With transition-state theory on optB88-vdW//r²SCAN+rVV10 (no better than guessing on published processes), we obtain for the initial uptake of tricarbonyl(2,3-dimethylbutadiene)ruthenium after the inhibitor acetic acid (100 Pa; a layer with a one-molecule gap in each cell wherever it stays) on clean Ru(0001) compared with amorphous SiO₂ with an OH density of 4.1 nm⁻² (precursor at 10 Pa) (remark: r2SCAN+rVV10 missed its lab check on sticking probabilities; first steps on ideal surfaces, not a film's selectivity; one patch of a glass that a learned potential made; the slab has a lower form; this approach missed its lab check on selectivity; uptake on Ru(0001) is rough; uptake on SiO2 may be too high) a log10 of the uptake selectivity for Ru(0001) over SiO₂ (ratio of rates) at 150 °C of -14.9.